Computed values

With r2SCAN ΔSCF on r2SCAN+rVV10 geometries, we obtain for a C atom (in C4F4; bonded to F and 2 C) of reacted hexafluorobutadiene (split into C4F4 (on Hf and O) and 2 × F (on Hf)) on clean monoclinic HfO2(001) slab (0.95 nm⁻² coverage) (remark: not checked against measurements; the surface is metastable, as it has a lower form; other products may be lower; less sure, as electrons probably drifted into a level that the hole pulls down) a shift in C 1s binding energy relative to the C with 2 C and F neighbours in gaseous C4F6 of -1.03 eV and a final-state (screening) part of the C 1s shift (relative to C bonded to 2 C and F in gaseous C4F6) of -1.70 eV.
Calculations on a C atom (bonded to 3 H and C; one of 6 alike) of intact adsorbed SiH2(NHtBu)2 on hydroxylated monoclinic ZrO2(-111), with 4.5 bridging OH per nm² (coverage 0.75 per nm²) with r2SCAN ΔSCF on r2SCAN+rVV10 geometries (remark: not checked against measurements; a bond of the surface opens) yield a core-level C 1s binding-energy shift (relative to C bonded to 3 H and C in gaseous SiH2(NHtBu)2) of -0.83 eV, an initial-state part of the C 1s shift (relative to C bonded to 3 H and C in gaseous SiH2(NHtBu)2) of 0.17 eV and a final-state (screening) part of the C 1s shift (relative to C bonded to 3 H and C in gaseous SiH2(NHtBu)2) of -1.00 eV.
Calculations on a C atom (in C11H20O2; bonded to O and 2 C, and to N of the surface) of reacted 2,2,6,6-tetramethyl-3,5-heptanedione (enol) (inserted into a surface Si-N bond) on amorphous Si3N4 with 4.3 NH2 and 4.3 NH per nm² (coverage 0.43 per nm²) with PBEsol ΔSCF on r2SCAN+rVV10 geometries (remark: not checked against measurements; one small patch, and a learned potential made the glass; the surface is metastable, as it has a lower form; other products may be lower) yield a core-level C 1s binding-energy shift (relative to C bonded to O and 2 C in gaseous Hthd, 1.25, 1.43 and 1.53 Å from its heavy neighbours) of -1.10 eV.
Calculations on a C atom (in C7H17HfN2O2; bonded to H and 2 O) of the adsorbed product of the step O-Hf(NEtMe)3* + HCOOH → O-Hf(NEtMe)2(O2CH)* + HNEtMe (earlier: Hf(NEtMe)4 binds at O-H and loses NEtMe as HNEtMe) on α-cristobalite SiO2(101) with 4.9 Q³ silanols/nm² (0.61 nm⁻² coverage) with HSE06 ΔSCF on r2SCAN+rVV10 geometries (remark: not checked against measurements; the product may have lower forms; less sure, as electrons probably drifted into a level that the hole pulls down) yield a C 1s XPS chemical shift with respect to C bound to H and 2 O in gas-phase HCOOH of -1.02 eV.